Formula  Space group  Case  Method  Remark  Result  measured
STO  P4mm  -  HSE06  -  calculated band gap 3.22 eV  SrTiO3 (perovskite): band gap 3.2 eV (n-type anode, band-gap light photon energy)
PtCoAl  Pnma  -  EAM (force field)  without LO-TO splitting  highest zone-center phonon frequency 314 cm-1  -
HfZr2Ru4Ge2Si2  Immm  -  HSEsol  -  calculated band gap 0.00 eV  -
Ga$_{2}$Al$_{4}$P$_{3}$Sb$_{3}$  P$\bar{4}$m2  P$\bar{4}$m2 chemical order, 44% hetero-pairs  HSE06  -  volume 24.5 Å³/atom  -
Al$_{3}$BNP$_{3}$  Cm  (010)-plane biaxial strain: -2%  GGA-PBEsol  -  onset of strong absorption (10 per μm) 2.400 eV; reflectance at 589 nm 32.49 %; refractive index at 589 nm 3.611; extinction coefficient at 589 nm 0.362; refractive index at 193 nm 1.821; extinction coefficient at 193 nm 2.732  -
Bi4STe5  Cm  +1.5% shear strain between [010] and [001]  GFN1-xTB (tight binding)  -  energy relative to the unstrained cell 0.579 meV/atom; shear stress 0.433 GPa  -
Hg$_{7}$In  Fm$\bar{3}$m  -  HSE06  -  density of states within about 0.2 eV of the Fermi level 0.191 states/eV per atom; shear modulus (Hill average) 3.64 GPa; Young's modulus (Hill average) 10.07 GPa; elastic constant C11 16.27 GPa; elastic constant C12 13.61 GPa; elastic constant C44 6.92 GPa  -
Nb$_{2}$Co  P$\bar{3}$m1  (0001)-plane biaxial strain: -1%  GGA-PBEsol  -  volume 14.9 Å³/atom  -
Ni$_{5}$Mn$_{3}$  I4/mmm  -  r²SCAN  -  volume 11.8 Å³/atom  -
MgNi2Cl6  C2/m  -  PBEsol+SOC  -  net magnetic moment 0.44 μB/atom  -
Fe$_{7}$Pd  I4/mmm  -  HSE06  doubtful: it relaxed to a cell whose proportions differ from the given one's by over 8%  density of states within about 0.2 eV of the Fermi level 0.208 states/eV per atom; spin polarisation near the Fermi level 12.84 %; largest spin moment on one atom 3.362 μB  -
BaPdSn$_{2}$  Cmcm  -  OFR2  -  formation energy -0.74 eV/atom  -
BaSrSc$_{4}$O$_{8}$  F$\bar{4}$3m  -  G0W0+BSE  -  binding energy of the lowest direct exciton 0.954 eV; energy of the lowest bright exciton 5.140 eV; refractive index at 589 nm with excitons 1.997  -
ε-indium monoselenide  -  -  LDA  doubtful: it includes the strain energy of another functional's geometry  energy relative to the P63/mmc structure -0.82 meV/atom  -
ZnAl$_{3}$AsSe$_{4}$  P1  -  r²SCAN  -  formation energy -0.91 eV/atom  -
GeSiO4  I41md  +3% biaxial strain in the (001) plane  r²SCAN  -  volume 8.9 Å³/atom  -